We ran BEEF-vdW on Co4NiVS8 (space group R3m, No. 160) and found that its density of states within about 0.4 eV of the Fermi level is 0.464 states/eV per atom, its spin polarisation near the Fermi level is -8.87 % and its largest spin moment on one atom is 1.175 μB. When a Pb atom occupying a Ga lattice site (PbGa) in Heusler Co2MnGa (space group Fm-3m, No. 225) (1 out of 8) is calculated with PBEsol, the density of states within about 0.4 eV of the Fermi level is 0.689 states/eV per atom, the spin polarisation near the Fermi level is 54.07 % and the largest spin moment on one atom is 2.795 μB. We ran r2SCAN on a vanadium atom occupying an Al lattice site (6-fold site) in delta-Pd2Al3 (1 out of 18) and found that its density of states within about 0.4 eV of the Fermi level is 0.296 states/eV per atom, its spin polarisation near the Fermi level is 15.00 % and its largest spin moment on one atom is 2.111 μB. We ran r2SCAN on Mn2VSi (space group F-43m, No. 216) and found that its density of states within about 0.4 eV of the Fermi level is 0.574 states/eV per atom, its spin polarisation near the Fermi level is 26.37 % and its largest spin moment on one atom is 3.060 μB. We ran LDA on substitutional Ni (NiAu) in Au (gold) (space group Im-3m, No. 229) (doped with 6.25% nickel) and found that its density of states within about 0.4 eV of the Fermi level is 0.422 states/eV per atom. When an Au atom occupying a Pd lattice site (AuPd) (site 1 of 2) in Pd2In (space group Pnma, No. 62) (1 out of 16) is calculated with LDA, the density of states within about 0.4 eV of the Fermi level is 0.379 states/eV per atom. We ran r2SCAN+D3(BJ)-ATM+SOC on AuAg15In4 (space group P4/mmm, No. 123) and found that its density of states within about 0.4 eV of the Fermi level is 0.292 states/eV per atom. We ran PBEsol on a Pt atom occupying a Ru lattice site (PtRu) in ScRuAl5 (space group P4/mmm, No. 123) (1 out of 4) and found that its density of states within about 0.4 eV of the Fermi level is 0.338 states/eV per atom. When an I atom occupying a S lattice site (IS) in Sc4PSe2S (space group P2/m, No. 10) (1 out of 4) is calculated with HSE06, the density of states within about 0.4 eV of the Fermi level is 0.375 states/eV per atom. We ran PBEsol on a neutral Zr vacancy (next to 12 Mn and 4 Zr) in Zr3Mn8Ga (space group P3m1) (36-atom cell) (remark: doubtful) and found that its density of states within about 0.4 eV of the Fermi level is 1.190 states/eV per atom, its spin polarisation near the Fermi level is 2.24 %, its net spin moment of the cell is 1.239 μB and its largest spin moment on one atom is 0.894 μB. When WIr2Pd (space group P-6m2, No. 187) (ε_biaxial = +0.75%, strain plane (0001)) is calculated with PBEsol, the density of states within about 0.4 eV of the Fermi level is 0.755 states/eV per atom. We ran r2SCAN on a F atom occupying a N lattice site (FN) in Ca4Pd2N (space group I4/mmm, No. 139) (1 out of 5) and found that its density of states within about 0.4 eV of the Fermi level is 0.444 states/eV per atom. We ran LDA on RuCo5 (space group P-3m1, No. 164) and found that its density of states within about 0.4 eV of the Fermi level is 1.173 states/eV per atom, its spin polarisation near the Fermi level is -26.67 % and its largest spin moment on one atom is 1.589 μB. When neutral antisite Sn on the Ag sublattice (SnAg) (site 4 of 6) in Ag15InSn4 (space group P4/mmm, No. 123) (40-atom supercell) is calculated with PBEsol (remark: doubtful), the density of states within about 0.4 eV of the Fermi level is 0.335 states/eV per atom. When NbW2MoTe8 (space group Pmm2, No. 25) is calculated with SCAN (remark: doubtful: the average over energy may be far from the value at the Fermi level itself, and can even change the other way), the density of states within about 0.4 eV of the Fermi level is 0.341 states/eV per atom. When θ-Al2Cu (space group I4/mcm) is calculated with r2SCAN+D3(BJ), the density of states within about 0.4 eV of the Fermi level is 0.318 states/eV per atom.